DFT results

Crystal & Symmetry & System & Functional & Remark & Classical thermal barrier for hole capture from the 1D configuration-coordinate model, starting charge state 0 [eV] \\
\hline
monoclinic InGaZnO4 (IGZO) & P2/m, no. 10 & vacant zinc site (Va_Zn), cation-ordered cell, M = 1 μB at charge +1, M = 0 μB at charge 0 & DFT-HSE06 & one charge is never the lowest (negative U); the carrier changes its orbital on the way; from an extrapolated curve; such barriers missed their lab check, and real ones can be far lower & 0.00 \\